Simulation summary

With HISS, we obtain for an O dangling bond (backed by one Si) near the interface of SiO2 on the polar faces of 4H-SiC (3.3 Å into the amorphous SiO2 from interface 1, the Si face, (0001), of 4H-SiC against SiO2, total charge +1, reaction: among the atoms of O-H + H on an anion, a step that breaks Si-C, O-H and O-H and forms C-H and O-H) (remark: one path at one site in one model; an end point may not be fully relaxed; the same calculation in HSE06 missed its lab check) a reaction energy (final less initial state) of -1.05 eV.
Calculations on an ordinary Si-O bond near the interface of HfO$_{2}$ with Si(001) (0.4 Å into the Si from interface 1, the upper (001) face of Si against HfO2, total charge 0, reaction: among the atoms of Si-O + HF, a step that breaks Si-O, Hf-O, O-Hf, O-H, Hf-F, Hf-O, O-Hf, Hf-O and Hf-F and forms Si-F, O-H, O-Hf, O-Hf, Hf-O, Hf-O and O-Hf) with HISS (remark: one path at one site in one model; may include a change elsewhere in the stack; not checked against measurements) yield a reaction energy (final less initial state) of 2.50 eV.
With HISS, we obtain for a Ge dangling bond with two Ge and one Si back-bond near the SiO$_{2}$/Si$_{0.25}$Ge$_{0.75}$(001) interface, the Si$_{0.25}$Ge$_{0.75}$ relaxed (0.5 Å into the Si0.25Ge0.75 from interface 2, total charge 0, reaction: Ge-H → bare Ge + H in a nearby bond) (remark: one path at one site in one model; the same calculation in HSE06 missed its lab check) a reaction energy (final less initial state) of 1.57 eV.
Calculations on the oxygen vacancy near the interface of a HfO$_{2}$/SiO$_{2}$ bilayer on (001)-oriented Si$_{0.75}$Ge$_{0.25}$ strained to the lattice parameter of Si (2.6 Å into the amorphous SiO2 from interface 1, the upper (001) face of Si0.75Ge0.25 against SiO2, total charge 0, reaction: among the atoms of Si-Si + HF, a step that breaks F-H and forms Hf-O, O-Hf, Si-H and Si-F) with r2SCAN+rVV10 (remark: one path at one site in one model; the reactants have a lower arrangement; not checked against measurements) yield a reaction energy (final less initial state) of -3.69 eV.